When an I atom (in HISi; bonded to Si, and to Ru of the surface) of reacted SiH2I2 (split into HISi (on O and Ru), H (on Ru) and I (on Ru)) on O(2×2)/Ru(0001) surface with hcp-site O at 1/4 ML coverage (surface concentration Γ = 0.99 nm⁻²) is calculated with r2SCAN ΔSCF on r2SCAN+rVV10 geometries (remark: not checked against measurements; other products may be lower), the I 3d5/2 core-level shift (CLS) from I bound to Si in gas-phase SiH₂I₂ after conversion to the vacuum scale by adding the adsorbate-free surface's work function is -2.07 eV, the initial-state contribution to the I 3d5/2 core-level shift relative to I bonded to Si in gas-phase SiH₂I₂, with the work function of the adsorbate-free surface added is 0.62 eV and the final-state contribution to the I 3d5/2 core-level shift relative to I bonded to Si in gas-phase SiH₂I₂, with the work function of the adsorbate-free surface added is -2.69 eV.

When an I atom (bonded to Si of the surface) of reacted SiH2I2 (split into ClH2ISi (with Cl from the slab, with no bond to the surface) and I (on Si)) on Cl-terminated Si(100)-(2×1) (one Cl per dimer atom) (surface concentration Γ = 0.85 nm⁻²) is calculated with PBEsol ΔSCF on r2SCAN+rVV10 geometries (remark: not checked against measurements; other products may be lower), the I 3d5/2 XPS chemical shift referenced to the I atom bonded to Si in the free SiH₂I₂ molecule is -1.70 eV.

When an I atom (in a molecule with no bond to the surface; bonded to C; accepting 2 H bonds from O) of intact adsorbed EtI on OH-terminated amorphous SiO₂ (4.1 OH nm⁻²) (surface concentration Γ = 0.69 nm⁻²) is calculated with HSE06 ΔSCF on r2SCAN+rVV10 geometries (remark: not checked against measurements; one small patch, and a learned potential made the glass; the surface is metastable, as it has a lower form), the core-level I 3d5/2 binding-energy shift (relative to I bonded to C in gaseous EtI) is -0.22 eV.

When an I atom (bonded to Si, and to Ti of the surface; one of 2 alike) of intact adsorbed SiH2I2 on bare C54-TiSi2(001) (coverage 0.64 per nm²) is calculated with r2SCAN ΔSCF on r2SCAN+rVV10 geometries (remark: not checked against measurements; the thin slab distorts; the surface is metastable, as it has a lower form; at best metastable, as a reacted form is lower), the I 3d5/2 core-level shift (CLS) from I bound to Si in gas-phase SiH₂I₂ after conversion to the vacuum scale by adding the adsorbate-free surface's work function is -2.02 eV, the initial-state contribution to the I 3d5/2 core-level shift relative to I bonded to Si in gas-phase SiH₂I₂, with the work function of the adsorbate-free surface added is 0.82 eV and the final-state contribution to the I 3d5/2 core-level shift relative to I bonded to Si in gas-phase SiH₂I₂, with the work function of the adsorbate-free surface added is -2.84 eV.

When an I atom (bonded to Si, and to Ir of the surface) of intact adsorbed SiH2I2 on Ir(111)-(2×2) with 0.25 ML of O in fcc sites (surface concentration Γ = 0.98 nm⁻²) is calculated with PBEsol ΔSCF on r2SCAN+rVV10 geometries (remark: not checked against measurements; at best metastable, as a reacted form is lower), the I 3d5/2 core-level shift (CLS) from I bound to Si in gas-phase SiH₂I₂ after conversion to the vacuum scale by adding the adsorbate-free surface's work function is -1.43 eV.

We ran PBEsol ΔSCF on r2SCAN+rVV10 geometries on an I atom (bonded to 3 Rh of the surface; one of 3 alike) of reacted SiI4 (split into ISi (on Rh) and 3 × I (on Rh)) on clean Rh(111) (surface concentration Γ = 1.01 nm⁻²) (remark: not checked against measurements; other products may be lower) and found that its I 3d5/2 core-level shift (CLS) from I bound to Si in gas-phase SiI₄ after conversion to the vacuum scale by adding the adsorbate-free surface's work function is -1.46 eV.

We ran PBEsol ΔSCF on r2SCAN+rVV10 geometries on an I atom (bonded to 3 Cu of the surface; one of 4 alike) of reacted SnI4 (split into I2Sn (on Cu) and 2 × I (on Cu)) on bare Cu(111) (coverage 1.14 per nm²) (remark: not checked against measurements; other products may be lower) and found that its I 3d5/2 core-level shift (CLS) from I bound to Sn in gas-phase SnI₄ after conversion to the vacuum scale by adding the adsorbate-free surface's work function is -1.94 eV.

We ran r2SCAN ΔSCF on r2SCAN+rVV10 geometries on an I atom (bonded to Hf, and to Al of the surface) of intact adsorbed HfI4 on amorphous Al2O3 with 7.2 OH per nm² (coverage 0.90 per nm²) (remark: not checked against measurements; one small patch, and a learned potential made the glass; the surface is metastable, as it has a lower form; a bond of the surface opens) and found that its I 3d5/2 XPS chemical shift referenced to the I atom bonded to Hf in the free HfI₄ molecule is -2.34 eV, its initial-state contribution to the I 3d5/2 core-level shift relative to I bonded to Hf in gas-phase HfI₄ is -1.58 eV and its screening contribution to the I 3d5/2 binding energy shift with respect to I bound to Hf in gaseous HfI₄ is -0.76 eV.